DFT results

According to DFT-HSE06, monoclinic Ga<sub>2</sub>Ag<sub>2</sub>STe<sub>3</sub> [C2] has an E<sub>f</sub> of -0.44 eV per atom.
At the DFT-HSE06 level, a Ga-for-Al substitution (Ga<sub>Al</sub>) (site 2 of 3) in monoclinic Al<sub>5</sub>Ru<sub>6</sub>P [C2/m] (substituted fraction x = 1/10) (remark: doubtful: it includes the strain energy of another functional's geometry) shows an energy of substitution of 0.87 eV.
According to r2SCAN+SOC, the (100) surface plane of tetragonal AgCa<sub>2</sub> [I4/mmm] (thickness t = 5.5 Å) has a WF of 3.17 eV.
At the DFT-r2SCAN level, a neutral O interstitial (O<sub>i</sub>) in hexagonal LaBr<sub>3</sub> [P6<sub>3</sub>/m] (supercell of 24 atoms) shows a maximum host-atom displacement Δr<sub>max</sub> of 0.804 Å.
At the DFT-PBEsol level, rhombohedral CuAgCo<sub>2</sub> [R3m] shows a N(E) within ~0.2 eV of E<sub>F</sub> of 0.588 states/eV per atom, a mean Fermi velocity ⟨v<sub>F</sub>⟩ of 4.715 10⁵ m/s, a spin polarisation of the electronic states near the Fermi level of -47.10 %, a G<sub>Hill</sub> of 67.72 GPa, an aggregate Young's modulus Y (VRH) of 179.9 GPa and a c<sub>11</sub> of 309.5 GPa.
At the optB88-vdW level, C11b Cr2Al [I4/mmm] shows a N(E) within ~0.4 eV of E<sub>F</sub> of 0.776 states/eV per atom.
According to vdW-DF-C09, hexagonal Ni<sub>2</sub>PdCo [P-6m2] has a net magnetic moment μ of 0.84 μB/atom.
At the DFT-r2SCAN level, the (100) surface plane of orthorhombic Au<sub>3</sub>Yb [Pmmn] (thickness t = 9.9 Å) (remark: doubtful) shows a N(E) within ~0.2 eV of E<sub>F</sub> of 2.632 states/eV per atom.
At the DFT (LDA) level, Mg3ScZn8 [P3m1] shows a N(E) within ~0.4 eV of E<sub>F</sub> of 0.359 states/eV per atom.
At the DFT-HSE06 level, the (11-20) surface plane of trigonal CuCoRhIr [P3m1] (thickness t = 4.0 Å) (remark: doubtful) shows a WF of 4.16 eV.
At the DFT (LDA) level, a Cu-for-Sn substitution (Cu<sub>Sn</sub>) in cubic SnTi<sub>3</sub> [Pm-3m] (substituted fraction x = 1/8) shows a N(E) within ~0.4 eV of E<sub>F</sub> of 1.473 states/eV per atom.
According to MACE-MPA-0 (machine-learned potential), the (001) surface plane of orthorhombic Co<sub>2</sub>Cr [Cmcm] (thickness t = 9.8 Å) has a surface energy γ of 2.41 J/m^2.
At the DFT-HSE06 level, a neutral La vacancy (V<sub>La</sub>) (next to 3 P and 3 Te) in rhombohedral La<sub>8</sub>P<sub>3</sub>NTe<sub>4</sub> [R-3m] (supercell of 32 atoms) shows a N(E) within ~0.4 eV of E<sub>F</sub> of 0.291 states/eV per atom.
According to DFT-PBEsol, a neutral Pd vacancy (V<sub>Pd</sub>) in tetragonal PdCoSi [P4/nmm] (24-atom cell, chemical potentials of the pure elements) has an E<sub>form</sub> of 2.26 eV.
At the DFT (LDA) level, the neutral C self-interstitial (C<sub>i</sub>) in rhombohedral Ti<sub>2</sub>CGe [R-3m] (28-atom cell, chemical potentials of the pure elements) (remark: doubtful: it includes the strain energy of another functional's geometry) shows an E<sub>form</sub> of 1.45 eV.
According to SCAN+rVV10, Mo substituting for Al in Fe3Al [Fm-3m] (1 in 8) (remark: doubtful) has a N(E) within ~0.4 eV of E<sub>F</sub> of 0.762 states/eV per atom, a spin polarisation of the electronic states near the Fermi level of -49.77 %, a cell spin magnetic moment of 58.15 μ_B and a largest single-site spin moment (m<sub>max</sub>) of 2.601 μ_B.
According to WC, the (001) surface plane of tetragonal WTa<sub>2</sub> [I4/mmm] (thickness t = 4.9 Å) has a WF of 3.71 eV.
According to DFT-PBEsol, trigonal Al<sub>2</sub>Ni<sub>3</sub>PdHf<sub>2</sub> [P3m1] has a wavenumber of the lowest-lying optical phonon at the Brillouin zone centre (negative if imaginary) of 97.55 cm-1.
At the BEEF-vdW level, an Y-for-La substitution (Y<sub>La</sub>) in orthorhombic CuPdLaCa [Amm2] (substituted fraction x = 1/6) (remark: doubtful: it includes the strain energy of another functional's geometry) shows an energy of substitution of -0.01 eV.
At the DFT (LDA) level, the (100) surface plane of tetragonal FeLiCl<sub>4</sub> [I-4] (thickness t = 11.1 Å) shows a net magnetic moment μ of 0.83 μB/atom.
According to DFT-PBEsol, BaSrRu2O6 [I-42m] has a N(E) within ~0.4 eV of E<sub>F</sub> of 0.584 states/eV per atom, a spin polarisation of the electronic states near the Fermi level of -9.07 % and a largest single-site spin moment (m<sub>max</sub>) of 0.934 μ_B.
At the mBJ level, triclinic PtBaS<sub>6</sub> [P-1] shows a computed largest energy gap near the Fermi level of 2.334 eV and a computed energy gap between occupied and unoccupied states of 2.334 eV.
At the DFT (LDA) level, the (110) surface plane of cubic AlNiCoTa [F-43m] (thickness t = 6.3 Å) shows a WF of 4.67 eV.
According to PBEsol+DMFT, a Ge-for-Mo substitution (Ge<sub>Mo</sub>) in cubic MoBaO<sub>3</sub> (Ge doping level: 14.3%) has a maximum PM-phase persistent d-shell moment of 0.608 μ_B and a max. d-shell μ<sub>inst</sub> of 1.812 μ_B.